Computed values

Within LDA, a freestanding sheet of ScSbSeTe<sub>2</sub> [R3m] (1 layer) (remark: doubtful) is found to have an electron affinity (EA) of 3.67 eV. A (11-20)-oriented surface of beryllium zinc sulfide BeZn<sub>2</sub>S<sub>3</sub> [P3m1] (5.5 Å film) was studied in r2SCAN, where its electron affinity (EA) equals 3.55 eV. Within PBE+D3, a freestanding sheet of Bi<sub>4</sub>AsTe<sub>4</sub>Cl [C2/m] (1 layer) is found to have an electron affinity (EA) of 4.52 eV. Within PBE, a (100)-oriented surface of strontium titanium tin oxide Sr<sub>2</sub>TiSnO<sub>6</sub> [I4/m] (5.7 Å film) is found to have an electron affinity (EA) of 2.42 eV. The (010) surface of InAl3AsBi3 [Cm] (4.4 Å film) was studied in r2SCAN+rVV10, where its electron affinity (EA) equals 3.51 eV. Within PW91, the (010) surface of M'-YTaO4 [P2/c] (10.8 Å film) is found to have an electron affinity (EA) of 3.30 eV. a (11-20)-oriented Mg<sub>2</sub>PCl surface [P-6m2] (13.4 Å film) was studied in PBEsol, where its electron affinity (EA) equals 3.54 eV. A freestanding sheet of ScNbP<sub>2</sub>Br<sub>2</sub> [Pm] (2 layers) was studied in PBE+D3(BJ) (remark: doubtful), where its electron affinity (EA) equals 4.77 eV. a (100)-oriented alpha-potassium hydrogen fluoride surface (5.5 Å film) was studied in PBE, where its electron affinity (EA) equals 0.79 eV. Within PBEsol, the (100) surface of InGaAs2 [C2] (14.8 Å film) is found to have an electron affinity (EA) of 4.28 eV. a (001)-oriented alpha-trititanium pentoxide surface (5.0 Å film) was studied in r2SCAN, where its electron affinity (EA) equals 3.68 eV. a (010)-oriented GeSiO<sub>4</sub> surface [Pc] (5.1 Å film) was studied in PBEsol, where its electron affinity (EA) equals 4.05 eV. Within LDA, a freestanding sheet of boron nitride (BN) [P-6m2] (1 layer) is found to have an electron affinity (EA) of 1.47 eV. As measured, BN (cubic, F-43m) has an electron affinity of -0.3 eV. Within r2SCAN+D3(BJ), a freestanding sheet of Sn<sub>3</sub>Se<sub>4</sub>S<sub>2</sub> is found to have an electron affinity (EA) of 5.17 eV. Within PBE, a (100)-oriented Al<sub>2</sub>AsSb surface [P-4m2] (14.8 Å film) is found to have an electron affinity (EA) of 4.34 eV. Within PBEsol, a (11-20)-oriented PbSnSeTe surface [R3m] (4.4 Å film) is found to have an electron affinity (EA) of 3.60 eV.